DFT results

Q: What does HSEsol give for the (0001) facet of ilmenite-type TiZnO3 (R-3) (t_film = 4.6 Å)?
A: The computed band gap Eg is 4.53 eV.
In experiments on bulk TiZnO3 (R-3), the band gap is 3.1 eV.

Task: estimate the PET-MAD-S 1.6 (machine-learned potential) result for ZnSiN2 (P2_1/c).
Answer: bulk modulus B 182 GPa

Q: What does PET-MAD-S 1.6 (machine-learned potential) give for Hf5ZrC3N3 (Cm)?
A: The heat of formation is -1.59 eV per atom.

Task: estimate the PBEsol result for Heusler Zn2AuCu (remark: doubtful: it includes the strain energy of another functional's geometry).
Answer: energy relative to the composition-weighted average of CuZn and AuZn in their Pm-3m forms 6.613 meV/atom

Q: What does PW91 give for Al2GaScO6 (R3) (remark: doubtful)?
A: The directionally averaged hole effective mass (harmonic mean) is 4.502 m0.

Q: What does PBE+D3(BJ) give for SiS2-type BeI2?
A: The heat of formation is -0.80 eV per atom.
Measurements on BeI2 (phase not stated) find a formation enthalpy of -192.5 kJ/mol (298.15 K).

Task: estimate the AM05 result for the (010) facet of SnGe4Si (Imm2) (6.2 Å layer with hydrogen surface passivation) (remark: doubtful: it includes the strain energy of another functional's geometry).
Answer: surface energy referenced to the bulk and molecular H2 0.334 J m⁻²

Q: What does PW91 give for the (100) facet of ZrHfSr2O6 (I4/m) (t_film = 8.6 Å)?
A: The VBM depth below vacuum is 5.58 eV.

Q: What does LDA give for Sb substituting for Ge (next to 3 Ni and 3 Pt) in Pt3Ni4Ge3Si (P3m1) (16.7% Sb)?
A: The D(E) averaged from about 0.4 eV below to about 0.4 eV above EF is 0.450 states/eV per atom.

Q: What does SevenNet-l3i5+D3(BJ) (machine-learned potential) give for Bi2SSe2 (R-3m)?
A: The average volume per atom is 27.2 Å^3/atom.

Q: What does EAM (force field) give for Pt3FeNi4 (I4/mmm)?
A: The Voigt–Reuss–Hill shear modulus is 54.01 GPa, the Young's modulus E in the Hill approximation is 148.8 GPa, the Γ-point frequency of the computational cell's topmost phonon branch is 264.7 cm⁻¹, the energy relative to the composition-weighted average of NiFe and NiPt in their P4/mmm forms is -61.28 meV/atom, the Poisson's ratio νH in the Hill approximation is 0.377 and the polycrystalline longitudinal sound velocity is 4.252 km/s.

Task: estimate the PET-OMat-S (machine-learned potential) result for C14 HfAl2 (P63/mmc).
Answer: average volume per atom 17.3 Å^3/atom